MACE-MPA-0 (machine-learned potential) predicts that ZnPb3S3Se (R3m) (remark: doubtful: this method may have relaxed the cell to another structure than the given one; without LO-TO splitting) has a maximum zone-center phonon frequency (no LO-TO splitting) of 261 cm-1. PET-OMat-S (machine-learned potential) predicts that monoclinic MoFe5 (C2/m, No. 12) (remark: without LO-TO splitting) has a maximum zone-center phonon frequency (no LO-TO splitting) of 295 cm-1.